Q: What does HSE06-D3(BJ)//r2SCAN+rVV10 give for the reaction GeCl2(g) → GeCl2* (addition to dangling bonds; the Ge atom bridges the two sites) at two neighbouring atoms of a step's edge (bare Si and bare Si) on otherwise H-covered Si(001)-2×1 with unrebonded SB steps (4.73 nm² cell) (remark: not checked against measurements; one of the step's bonds has already formed)?
A: The adsorption energy before reaction, E(adsorbed) − E(separated) is -1.51 eV.

Task: estimate the RPBE//r2SCAN+rVV10 result for the reaction La-O-H* + HfCl4 → La-O-HfCl3* + HCl (next cycle's ligand exchange; following O-H* + LaCp3 → O-La(C5H5)2* + CpH and then O-La(C5H5)2* + H2O → O-La(C5H5)(OH)* + CpH and then O-La(C5H5)(OH)* + H2O → O-La(OH)2* + CpH; the grafted La is bonded to two O and two OH of the surface) on α-cristobalite SiO2(101) with 4.9 single silanols per nm² (1.63 nm² cell) (remark: not checked against measurements; the reference surface relaxed to a lower form).
Answer: adsorption energy before reaction, E(adsorbed) − E(separated) -1.12 eV and E(separated products, best site found) − E(separated reactants) 0.43 eV

Q: What does HSE06-D3(BJ)//r2SCAN+rVV10 give for the etch step (*Ge)3GeH + HCl(g) → (*Ge)2GeHCl + *GeH (HCl breaking the Ge-Ge back bond) on H-Ge(111) surface with each top Ge atom singly terminated (1.25 nm² cell) (remark: not checked against measurements)?
A: The E_ads = E(surface + reactant) − E(surface) − E(reactant) is -0.18 eV and the ΔE_rxn from isolated reactants to product is 0.37 eV.

Task: estimate the r2SCAN+rVV10 result for the etch step (*Ge)2(*SiF)GeF + HF(g) → (*Ge)(*SiF)GeF2 + *GeH (HF breaking the Ge-Ge back bond) on Si₀.₅Ge₀.₅(100)(2×1) with one F per dimer atom (1.22 nm² cell) (remark: not checked against measurements; one random arrangement of the alloy).
Answer: E_ads of the reactant prior to reaction (more negative = stronger binding) -0.58 eV and reaction energy referenced to the separated reactants 0.02 eV

Task: estimate the ωB97M-V//r2SCAN+rVV10 with a CCSD(T) cluster correction result for the etch step (*N)2(*NH)SiF + H2(g) → (*N)2SiHF···*NH2 (H2 adding across the Si-N back bond (to *NH)) on β-Si3N4(0001) with 6.0 NH2 and 6.0 NH per nm² (1.50 nm² cell) (remark: not checked against measurements).
Answer: E_ads of the reactant prior to reaction (more negative = stronger binding) -0.04 eV and reaction energy referenced to the separated reactants 1.86 eV

Q: What does r2SCAN+rVV10 give for the etch step NF3(g) → F (on 3 Ag) + NF2 (near the surface, with no covalent bond to it) (NF3 breaking its N-F bond) on Ag (111) surface, no adsorbates (1.15 nm² cell) (remark: not checked against measurements)?
A: The E_ads of the reactant prior to reaction (more negative = stronger binding) is -0.21 eV.

Task: estimate the ωB97M-V//r2SCAN+rVV10 result for the reaction SiHCl(g) → SiHCl* (addition to dangling bonds; the Si atom bridges the two sites) at two neighbouring atoms of a step's edge (bare C and bare C) on 4H-polytype SiC, (0001) surface with bilayer steps, remaining dangling bonds terminated by H (2.62 nm² cell) (remark: not checked against measurements; one of the step's bonds has already formed).
Answer: adsorption energy before reaction, E(adsorbed) − E(separated) -3.42 eV

Task: estimate the HSE06-D3(BJ)//r2SCAN+rVV10 result for the etch step CH2F2(g) → CH2F (on 1 O and 1 Ti) + F (on 1 Ti) (CH2F2 breaking its C-F bond) on clean (110) facet of rutile-structured TiO₂ (1.15 nm² cell) (remark: not checked against measurements; sensitive to the slab's thickness).
Answer: E_ads of the reactant prior to reaction (more negative = stronger binding) -0.65 eV and reaction energy referenced to the separated reactants -1.85 eV

Q: What does RPBE//r2SCAN+rVV10 give for the etch step CF4(g) → CF3 (on 1 Si and 1 Ti) + F (on 1 Ti) (CF4 breaking its C-F bond) on bare C54-TiSi2(001) (1.57 nm² cell) (remark: not checked against measurements; the surface is metastable, as it has a lower form)?
A: The E_ads of the reactant prior to reaction (more negative = stronger binding) is 0.17 eV and the reaction energy referenced to the separated reactants is -1.81 eV.

Q: What does RPBE//r2SCAN+rVV10 give for the reaction O-H* + TaCl5 → O-TaCl4* + HCl (first ligand exchange) on OH-covered a-Ta₂O₅ with 4.7 OH nm⁻² (1.27 nm² cell) (remark: not checked against measurements; one patch of a glass that a learned potential made; other bonds change too)?
A: The adsorption energy before reaction, E(adsorbed) − E(separated) is -1.17 eV, the energy of the separated products relative to the separated reactants is -0.85 eV, the energy of reaction from isolated reactants to adsorbed products, before any product desorbs is -0.85 eV and the energy needed to release the adsorbed product into the gas phase is 0.00 eV.

Task: estimate the RPBE//r2SCAN+rVV10 result for the reaction AsH3(g) → AsH2* + H* (dissociative adsorption; AsH2 goes to the Ga atom and H to the As atom) at two top atoms that surface each other across a trough (bare Ga and bare As) on clean GaAs(110) surface (1.35 nm² cell) (remark: not checked against measurements).
Answer: adsorption energy before reaction, E(adsorbed) − E(separated) -0.03 eV and energy of reaction, from isolated reactants to product 0.17 eV

Task: estimate the rev-vdW-DF2//r2SCAN+rVV10 result for the ligand transfer O* + CCl4 → O-CCl3* + Cl*, which hands Cl to a top Sn atom (originally bonded to 5 O) on bare rutile SnO2(110) (1.29 nm² cell) (remark: not checked against measurements; sensitive to the slab's thickness).
Answer: E_ads of the reactant prior to reaction (more negative = stronger binding) -0.72 eV and reaction energy from the separated reactants to the product, at the best site found -2.15 eV